Simulation summary

formula, space group, functional, remark, result
C15b Cu4SnMg, -, PET-OMat-S (machine-learned potential), -, cell volume per atom 15 A^3/atom
SnPd5, #12, AM05, -, electronic DOS in a window of about ±0.2 eV centered on the Fermi energy 0.593 states/eV per atom
Ga2C, P63/mmc, HSE06, doubtful: it includes the strain energy of another functional's geometry, heat of formation 0.4 eV per atom
Pd7Ga, Fm-3m, r2SCAN, -, electronic DOS in a window of about ±0.2 eV centered on the Fermi energy 1.287 states/eV per atom